First-principles data

[r2SCAN+rVV10] Ga3LuO6 (P21/c): ΔHf = -2.59 eV/atom
[r2SCAN+rVV10] Bi2TaTi (C2/m): volume = 22.2 Å³ per atom
[DFT-r2SCAN] Au2O6RuSc (C2): maximum local magnetic moment = 1.29 μB, saturation magnetization = 0.01 T, abs(P(EF)) = 60 %, energy change from FM to the most stable non-FM ordering = -34 meV per magnetic atom
[r2SCAN+rVV10] AlCa3Sb4Sc (R3c): total magnetic moment per atom = 0.00 μB/atom
[r2SCAN+rVV10] Au2Ir2Te5 (R-3m): density ρ = 11.21 g cm⁻³, signed distance to the hull of all other phases (positive above) = 150 meV per atom, cohesive energy = 4.03 eV/atom, total DOS at the Fermi energy = 0.47 per eV per atom
[DFT-r2SCAN] B2Co5Ir2W (C2/m): volume = 10.9 Å³ per atom
[DFT-r2SCAN] CuMgMo2N3 (P2/m): density ρ = 7.53 g cm⁻³, signed distance to the hull of all other phases (positive above) = 61 meV per atom, cohesive energy = 5.17 eV/atom, total DOS at the Fermi energy = 0.18 per eV per atom
[r2SCAN+U] Gd2O5V (Pna21): total magnetic moment per atom = 0.00 μB/atom
[DFT-r2SCAN] tetragonal ruthenium sesquisilicide, spin polarization neglected: density ρ = 6.92 g cm⁻³, cohesive energy = 5.92 eV/atom [experiment: Ru2Si3 (tetragonal, P-4c2): density = 6.96 g/cm³ (300 K)]
[DFT-r2SCAN] scandium oxide (Fddd), spin polarization neglected: ΔHf = -3.71 eV/atom [experiment: Sc2O3 (cubic, Ia-3): formation enthalpy = -1908 kJ/mol (298 K)]
[AFQMC on the volume (with the RPA's size correction)] CaCuSeF (P4/nmm): V_AFQMC = 16.50 Å³ per atom, auxiliary-field quantum Monte Carlo correction to the volume = 1.1 %, B0 (AFQMC) = 60 GPa
[DFT-r2SCAN] BaN4Ti2Zn (P213): volume = 14.7 Å³ per atom
[r2SCAN+U] HgNi4O5 (R-3m): maximum local magnetic moment = 1.67 μB, saturation magnetization = 0.00 T, energy change from FM to the most stable non-FM ordering = -78 meV per magnetic atom
[r2SCAN+rVV10] As2Au2CaSr (P-6m2): volume = 23.1 Å³ per atom
[r2SCAN+rVV10] GePbS8Sn6 (R3): density ρ = 5.00 g cm⁻³, signed distance to the hull of all other phases (positive above) = 64 meV per atom, cohesive energy = 3.74 eV/atom
[r2SCAN+rVV10] alpha-nickel(II) sulfide: bulk modulus B0 = 117 GPa [experiment: bulk modulus = 156 GPa (NiAs type, diamond-anvil powder XRD)]